DFT results

We ran DFT-r2SCAN on In4SbP3 [P-43m] and found that its unit-cell edge length a is 6.069 angstrom, its theoretical density is 5.008 g/cm3, its average nearest-neighbor distance ⟨d$_{NN}$⟩ is 2.610 angstrom, its shortest bond length from In to its first coordination sphere is 2.589 angstrom and its maximum distance from In to its first-shell neighbors is 2.751 angstrom. We ran DFT-PBE on ordered CoSi$_{0.25}$Ge$_{0.75}$ [R3] and found that its unit-cell edge length a is 6.505 angstrom, its length of lattice vector c is 7.894 angstrom, its theoretical density is 8.296 g/cm3 and its average nearest-neighbor distance ⟨d$_{NN}$⟩ is 2.350 angstrom. When Pd$_{3}$Ru$_{2}$PtSi$_{3}$ [Amm2] (-1% equibiaxial strain in (001)) is calculated with DFT-PBEsol, the unit-cell edge length a is 3.650 angstrom, the unit-cell parameter b is 10.61 angstrom, the length of lattice vector c is 6.432 angstrom, the theoretical density is 10.68 g/cm3, the average nearest-neighbor distance ⟨d$_{NN}$⟩ is 2.404 angstrom and the shortest bond length from Pt to its first coordination sphere is 2.360 angstrom. When Li$_{2}$Ca$_{2}$SbAs [Pmm2] (uniaxially strained by -1.2% along [100]) is calculated with DFT-PBE, the unit-cell edge length a is 4.142 angstrom, the unit-cell parameter b is 4.447 angstrom, the length of lattice vector c is 7.707 angstrom, the theoretical density is 3.401 g/cm3, the average nearest-neighbor distance ⟨d$_{NN}$⟩ is 2.745 angstrom and the shortest bond length from Ca to its first coordination sphere is 3.165 angstrom. We ran PBE+D3(BJ) on AlVO$_{2}$Se$_{2}$ [P-6m2] (2 GPa) and found that its unit-cell edge length a is 2.754 angstrom, its length of lattice vector c is 12.90 angstrom, its theoretical density is 5.247 g/cm3, its average nearest-neighbor distance ⟨d$_{NN}$⟩ is 2.355 angstrom, its shortest bond length from Al to its first coordination sphere is 2.754 angstrom and its maximum distance from Al to its first-shell neighbors is 3.026 angstrom. When TiWCo$_{4}$ [F-43m] is calculated with DFT-PBE, the unit-cell edge length a is 6.620 angstrom, the theoretical density is 10.70 g/cm3 and the average nearest-neighbor distance ⟨d$_{NN}$⟩ is 2.472 angstrom. When GaAlN2 [P3m1] is calculated with DFT-PBEsol, the unit-cell edge length a is 3.146 angstrom, the length of lattice vector c is 5.096 angstrom, the theoretical density is 4.741 g/cm3, the average nearest-neighbor distance ⟨d$_{NN}$⟩ is 1.909 angstrom, the shortest bond length from N to its first coordination sphere is 1.898 angstrom and the maximum distance from N to its first-shell neighbors is 1.960 angstrom. When TaW$_{2}$Mo$_{3}$C$_{6}$ [P3m1] (+1.5% equibiaxial strain in (0001)) is calculated with DFT-r2SCAN, the unit-cell edge length a is 2.978 angstrom, the length of lattice vector c is 16.95 angstrom, the theoretical density is 11.59 g/cm3, the average nearest-neighbor distance ⟨d$_{NN}$⟩ is 2.211 angstrom, the shortest bond length from Ta to its first coordination sphere is 2.278 angstrom and the maximum distance from Ta to its first-shell neighbors is 2.280 angstrom. When SRO [Cmcm] is calculated with DFT-PBEsol, the unit-cell edge length a is 3.212 angstrom, the unit-cell parameter b is 9.995 angstrom, the length of lattice vector c is 7.400 angstrom, the theoretical density is 6.618 g/cm3, the average nearest-neighbor distance ⟨d$_{NN}$⟩ is 2.089 angstrom and the shortest bond length from O to its first coordination sphere is 1.937 angstrom. Measurements on SrRuO3 (orthorhombic perovskite, Pnma) find a density of 6518 kg/m³. We ran rev-vdW-DF2 on As$_{4}$SeO [Pc] (1 GPa) and found that its unit-cell edge length a is 6.190 angstrom, its unit-cell parameter b is 10.71 angstrom, its length of lattice vector c is 3.762 angstrom, its theoretical density is 5.511 g/cm3, its average nearest-neighbor distance ⟨d$_{NN}$⟩ is 2.280 angstrom and its shortest bond length from O to its first coordination sphere is 1.728 angstrom. When ordered Sn$_{0.5}$Si$_{0.125}$Ge$_{0.375}$ [P3m1] is calculated with DFT-PBE, the unit-cell edge length a is 4.350 angstrom, the length of lattice vector c is 14.30 angstrom, the theoretical density is 5.106 g/cm3, the average nearest-neighbor distance ⟨d$_{NN}$⟩ is 2.617 angstrom, the shortest bond length from Sn to its first coordination sphere is 2.653 angstrom and the maximum distance from Sn to its first-shell neighbors is 2.862 angstrom. We ran DFT-PBEsol on Co$_{3}$Cu$_{3}$Sn$_{2}$ [Amm2] (-4.5% equibiaxial strain in (001)) and found that its unit-cell edge length a is 4.035 angstrom, its unit-cell parameter b is 5.099 angstrom, its length of lattice vector c is 9.725 angstrom, its theoretical density is 10.04 g/cm3, its average nearest-neighbor distance ⟨d$_{NN}$⟩ is 2.488 angstrom and its shortest bond length from Sn to its first coordination sphere is 2.552 angstrom. When FeMn$_{3}$Zn$_{4}$ [P4/mmm] (+3% equibiaxial strain in (001)) is calculated with DFT-PBEsol, the unit-cell edge length a is 5.438 angstrom, the length of lattice vector c is 3.443 angstrom, the theoretical density is 7.863 g/cm3, the average nearest-neighbor distance ⟨d$_{NN}$⟩ is 2.576 angstrom, the shortest bond length from Mn to its first coordination sphere is 2.581 angstrom and the maximum distance from Mn to its first-shell neighbors is 2.719 angstrom. When Rb4Co7Ge2 [R-3m] is calculated with DFT-PBE, the unit-cell edge length a is 6.180 angstrom and the length of lattice vector c is 29.29 angstrom. We ran DFT-PBE on Hf$_{2}$TiN$_{3}$ [I4/mmm] and found that its unit-cell edge length a is 3.151 angstrom, its length of lattice vector c is 13.44 angstrom, its theoretical density is 11.12 g/cm3, its average nearest-neighbor distance ⟨d$_{NN}$⟩ is 2.186 angstrom, its shortest bond length from Hf to its first coordination sphere is 2.142 angstrom and its maximum distance from Hf to its first-shell neighbors is 2.327 angstrom. When W2S3Se [P3m1] (at 3 GPa) is calculated with PBE+D3(BJ), the unit-cell edge length a is 3.158 angstrom, the length of lattice vector c is 11.93 angstrom, the theoretical density is 8.745 g/cm3, the average nearest-neighbor distance ⟨d$_{NN}$⟩ is 2.420 angstrom, the shortest bond length from W to its first coordination sphere is 2.396 angstrom and the maximum distance from W to its first-shell neighbors is 2.518 angstrom.